DFT results

1. GaCu4Mn in No. 65: DFT-r2SCAN Drude plasma energy ħΩ_p 6.76 eV, rms band velocity at the Fermi level 8.87 ×10⁵ m/s, bulk resistivity × electron mean free path 10.2 ×10⁻¹⁶ Ω m², smallest principal plasma frequency 6.22 eV, ħω_p (max) 7.03 eV, resistivity × MFP along the best axis 9.25 ×10⁻¹⁶ Ω m²
2. Ni7Cr in No. 187: DFT-r2SCAN Drude plasma energy ħΩ_p 3.77 eV, rms band velocity at the Fermi level 2.14 ×10⁵ m/s, bulk resistivity × electron mean free path 8.59 ×10⁻¹⁶ Ω m², smallest principal plasma frequency 3.29 eV, ħω_p (max) 3.99 eV, resistivity × MFP along the best axis 7.99 ×10⁻¹⁶ Ω m²
3. GaCu4Ba2Ge3 in No. 115: DFT-r2SCAN Drude plasma energy ħΩ_p 4.66 eV, rms band velocity at the Fermi level 5.88 ×10⁵ m/s, bulk resistivity × electron mean free path 13.8 ×10⁻¹⁶ Ω m², smallest principal plasma frequency 3.57 eV, ħω_p (max) 5.12 eV, resistivity × MFP along the best axis 11.4 ×10⁻¹⁶ Ω m²
4. AlZrHf in No. 194: DFT-r2SCAN Drude plasma energy ħΩ_p 4.03 eV, rms band velocity at the Fermi level 3.86 ×10⁵ m/s, bulk resistivity × electron mean free path 12.1 ×10⁻¹⁶ Ω m², smallest principal plasma frequency 3.50 eV, ħω_p (max) 4.92 eV, resistivity × MFP along the best axis 8.75 ×10⁻¹⁶ Ω m²
5. CuAu4Zn3 in I4/mmm: DFT-r2SCAN Drude plasma energy ħΩ_p 9.04 eV, rms band velocity at the Fermi level 13.7 ×10⁵ m/s, bulk resistivity × electron mean free path 8.40 ×10⁻¹⁶ Ω m², smallest principal plasma frequency 8.94 eV, ħω_p (max) 9.09 eV, resistivity × MFP along the best axis 8.31 ×10⁻¹⁶ Ω m²
6. Ti5ON4 in No. 71: DFT-r2SCAN Drude plasma energy ħΩ_p 7.06 eV, rms band velocity at the Fermi level 6.04 ×10⁵ m/s, bulk resistivity × electron mean free path 6.18 ×10⁻¹⁶ Ω m², smallest principal plasma frequency 6.52 eV, ħω_p (max) 7.75 eV, resistivity × MFP along the best axis 5.29 ×10⁻¹⁶ Ω m²
7. Ag2Au8Ga in C2/m: DFT-r2SCAN Drude plasma energy ħΩ_p 6.52 eV, rms band velocity at the Fermi level 10.2 ×10⁵ m/s, bulk resistivity × electron mean free path 12.4 ×10⁻¹⁶ Ω m², smallest principal plasma frequency 6.23 eV, ħω_p (max) 6.81 eV, resistivity × MFP along the best axis 11.6 ×10⁻¹⁶ Ω m²
8. Ga3Cu2Ca2 in No. 12: DFT-r2SCAN Drude plasma energy ħΩ_p 4.62 eV, rms band velocity at the Fermi level 6.55 ×10⁵ m/s, bulk resistivity × electron mean free path 16.7 ×10⁻¹⁶ Ω m², smallest principal plasma frequency 3.93 eV, ħω_p (max) 5.18 eV, resistivity × MFP along the best axis 13.4 ×10⁻¹⁶ Ω m²
9. AlAuSe2 in No. 11: r2SCAN+rVV10 Drude plasma energy ħΩ_p 1.54 eV, rms band velocity at the Fermi level 6.27 ×10⁵ m/s, bulk resistivity × electron mean free path 134 ×10⁻¹⁶ Ω m², smallest principal plasma frequency 0.17 eV, ħω_p (max) 2.19 eV, resistivity × MFP along the best axis 69.0 ×10⁻¹⁶ Ω m²
10. Sn2In6Au in No. 189: DFT-r2SCAN Drude plasma energy ħΩ_p 5.92 eV, rms band velocity at the Fermi level 9.08 ×10⁵ m/s, bulk resistivity × electron mean free path 13.6 ×10⁻¹⁶ Ω m², smallest principal plasma frequency 5.91 eV, ħω_p (max) 5.94 eV, resistivity × MFP along the best axis 13.6 ×10⁻¹⁶ Ω m²
11. GaRh2Ba in No. 166: DFT-r2SCAN Drude plasma energy ħΩ_p 3.78 eV, rms band velocity at the Fermi level 4.05 ×10⁵ m/s, bulk resistivity × electron mean free path 16.6 ×10⁻¹⁶ Ω m², smallest principal plasma frequency 1.70 eV, ħω_p (max) 4.47 eV, resistivity × MFP along the best axis 12.0 ×10⁻¹⁶ Ω m²
12. Ni4Ca3Si2 in No. 12: DFT-r2SCAN Drude plasma energy ħΩ_p 4.09 eV, rms band velocity at the Fermi level 4.96 ×10⁵ m/s, bulk resistivity × electron mean free path 16.3 ×10⁻¹⁶ Ω m², smallest principal plasma frequency 1.50 eV, ħω_p (max) 6.22 eV, resistivity × MFP along the best axis 8.10 ×10⁻¹⁶ Ω m²
13. Sn2InMgSe5 in No. 36: r2SCAN+rVV10 Drude plasma energy ħΩ_p 1.41 eV, rms band velocity at the Fermi level 3.48 ×10⁵ m/s, bulk resistivity × electron mean free path 88.4 ×10⁻¹⁶ Ω m², smallest principal plasma frequency 0.49 eV, ħω_p (max) 2.23 eV, resistivity × MFP along the best axis 36.5 ×10⁻¹⁶ Ω m²
14. Al2ZnPdRh2Zr3 in No. 38: DFT-r2SCAN Drude plasma energy ħΩ_p 3.20 eV, rms band velocity at the Fermi level 3.75 ×10⁵ m/s, bulk resistivity × electron mean free path 19.6 ×10⁻¹⁶ Ω m², smallest principal plasma frequency 2.14 eV, ħω_p (max) 4.49 eV, resistivity × MFP along the best axis 10.6 ×10⁻¹⁶ Ω m²
15. Au6Ag6Sr in No. 71: DFT-r2SCAN Drude plasma energy ħΩ_p 5.51 eV, rms band velocity at the Fermi level 9.32 ×10⁵ m/s, bulk resistivity × electron mean free path 16.0 ×10⁻¹⁶ Ω m², smallest principal plasma frequency 5.21 eV, ħω_p (max) 5.86 eV, resistivity × MFP along the best axis 14.4 ×10⁻¹⁶ Ω m²
16. SnInHf4B2 in No. 187: DFT-r2SCAN Drude plasma energy ħΩ_p 4.14 eV, rms band velocity at the Fermi level 5.59 ×10⁵ m/s, bulk resistivity × electron mean free path 17.1 ×10⁻¹⁶ Ω m², smallest principal plasma frequency 1.53 eV, ħω_p (max) 4.95 eV, resistivity × MFP along the best axis 12.2 ×10⁻¹⁶ Ω m²
17. AgZn2Ga8 in C2/m: DFT-r2SCAN Drude plasma energy ħΩ_p 5.94 eV, rms band velocity at the Fermi level 9.44 ×10⁵ m/s, bulk resistivity × electron mean free path 14.1 ×10⁻¹⁶ Ω m², smallest principal plasma frequency 4.92 eV, ħω_p (max) 7.18 eV, resistivity × MFP along the best axis 9.89 ×10⁻¹⁶ Ω m²
18. RhCu14Zn in Amm2: DFT-r2SCAN Drude plasma energy ħΩ_p 5.09 eV, rms band velocity at the Fermi level 5.78 ×10⁵ m/s, bulk resistivity × electron mean free path 11.9 ×10⁻¹⁶ Ω m², smallest principal plasma frequency 4.36 eV, ħω_p (max) 5.95 eV, resistivity × MFP along the best axis 9.02 ×10⁻¹⁶ Ω m²
19. Rh3Pr2Si in No. 166: DFT-r2SCAN Drude plasma energy ħΩ_p 4.61 eV, rms band velocity at the Fermi level 5.50 ×10⁵ m/s, bulk resistivity × electron mean free path 13.2 ×10⁻¹⁶ Ω m², smallest principal plasma frequency 4.01 eV, ħω_p (max) 5.62 eV, resistivity × MFP along the best axis 9.37 ×10⁻¹⁶ Ω m²
20. SnNbHfB in No. 164: DFT-r2SCAN Drude plasma energy ħΩ_p 3.46 eV, rms band velocity at the Fermi level 4.17 ×10⁵ m/s, bulk resistivity × electron mean free path 20.9 ×10⁻¹⁶ Ω m², smallest principal plasma frequency 3.30 eV, ħω_p (max) 3.54 eV, resistivity × MFP along the best axis 19.2 ×10⁻¹⁶ Ω m²
21. MgAg7Zn2Sb2 in Cmmm: DFT-r2SCAN Drude plasma energy ħΩ_p 5.15 eV, rms band velocity at the Fermi level 8.23 ×10⁵ m/s, bulk resistivity × electron mean free path 16.0 ×10⁻¹⁶ Ω m², smallest principal plasma frequency 4.71 eV, ħω_p (max) 5.57 eV, resistivity × MFP along the best axis 13.9 ×10⁻¹⁶ Ω m²
22. Ga4Sc2Ca in No. 71: DFT-r2SCAN Drude plasma energy ħΩ_p 3.42 eV, rms band velocity at the Fermi level 3.94 ×10⁵ m/s, bulk resistivity × electron mean free path 17.9 ×10⁻¹⁶ Ω m², smallest principal plasma frequency 2.35 eV, ħω_p (max) 4.54 eV, resistivity × MFP along the best axis 10.8 ×10⁻¹⁶ Ω m²
23. AgPt5Pd2 in No. 55: DFT-r2SCAN Drude plasma energy ħΩ_p 4.26 eV, rms band velocity at the Fermi level 2.69 ×10⁵ m/s, bulk resistivity × electron mean free path 8.90 ×10⁻¹⁶ Ω m², smallest principal plasma frequency 4.05 eV, ħω_p (max) 4.52 eV, resistivity × MFP along the best axis 7.77 ×10⁻¹⁶ Ω m²
24. MnTi2Hf in No. 71: DFT-r2SCAN Drude plasma energy ħΩ_p 3.78 eV, rms band velocity at the Fermi level 3.83 ×10⁵ m/s, bulk resistivity × electron mean free path 14.1 ×10⁻¹⁶ Ω m², smallest principal plasma frequency 3.46 eV, ħω_p (max) 4.11 eV, resistivity × MFP along the best axis 12.1 ×10⁻¹⁶ Ω m²
25. RuCdSr2O6 in No. 12: DFT-r2SCAN Drude plasma energy ħΩ_p 0.92 eV, rms band velocity at the Fermi level 0.87 ×10⁵ m/s, bulk resistivity × electron mean free path 56.0 ×10⁻¹⁶ Ω m², smallest principal plasma frequency 0.84 eV, ħω_p (max) 1.02 eV, resistivity × MFP along the best axis 46.5 ×10⁻¹⁶ Ω m²
26. InCuZr2 in No. 139: DFT-r2SCAN Drude plasma energy ħΩ_p 2.63 eV, rms band velocity at the Fermi level 2.50 ×10⁵ m/s, bulk resistivity × electron mean free path 19.5 ×10⁻¹⁶ Ω m², smallest principal plasma frequency 2.52 eV, ħω_p (max) 2.84 eV, resistivity × MFP along the best axis 16.2 ×10⁻¹⁶ Ω m²
27. Y3FeTe in P21/m: r2SCAN+rVV10 Drude plasma energy ħΩ_p 1.58 eV, rms band velocity at the Fermi level 1.87 ×10⁵ m/s, bulk resistivity × electron mean free path 39.4 ×10⁻¹⁶ Ω m², smallest principal plasma frequency 0.93 eV, ħω_p (max) 2.06 eV, resistivity × MFP along the best axis 24.5 ×10⁻¹⁶ Ω m²
28. RuNiMgP2 in No. 119: DFT-r2SCAN Drude plasma energy ħΩ_p 2.80 eV, rms band velocity at the Fermi level 3.08 ×10⁵ m/s, bulk resistivity × electron mean free path 23.0 ×10⁻¹⁶ Ω m², smallest principal plasma frequency 2.16 eV, ħω_p (max) 3.07 eV, resistivity × MFP along the best axis 20.3 ×10⁻¹⁶ Ω m²
29. Pd8Mn2S in No. 123: DFT-r2SCAN Drude plasma energy ħΩ_p 3.76 eV, rms band velocity at the Fermi level 4.34 ×10⁵ m/s, bulk resistivity × electron mean free path 17.0 ×10⁻¹⁶ Ω m², smallest principal plasma frequency 3.55 eV, ħω_p (max) 4.15 eV, resistivity × MFP along the best axis 14.6 ×10⁻¹⁶ Ω m²
30. Ga2La4Si5 in No. 10: DFT-r2SCAN Drude plasma energy ħΩ_p 2.66 eV, rms band velocity at the Fermi level 4.40 ×10⁵ m/s, bulk resistivity × electron mean free path 32.7 ×10⁻¹⁶ Ω m², smallest principal plasma frequency 2.39 eV, ħω_p (max) 3.07 eV, resistivity × MFP along the best axis 26.7 ×10⁻¹⁶ Ω m²
31. InIr2Si in No. 10: DFT-r2SCAN Drude plasma energy ħΩ_p 5.91 eV, rms band velocity at the Fermi level 10.5 ×10⁵ m/s, bulk resistivity × electron mean free path 15.1 ×10⁻¹⁶ Ω m², smallest principal plasma frequency 5.25 eV, ħω_p (max) 6.84 eV, resistivity × MFP along the best axis 11.4 ×10⁻¹⁶ Ω m²
32. Hf4Ti2Al3C3 in C2/c: DFT-r2SCAN Drude plasma energy ħΩ_p 3.66 eV, rms band velocity at the Fermi level 5.15 ×10⁵ m/s, bulk resistivity × electron mean free path 20.0 ×10⁻¹⁶ Ω m², smallest principal plasma frequency 1.78 eV, ħω_p (max) 4.34 eV, resistivity × MFP along the best axis 14.7 ×10⁻¹⁶ Ω m²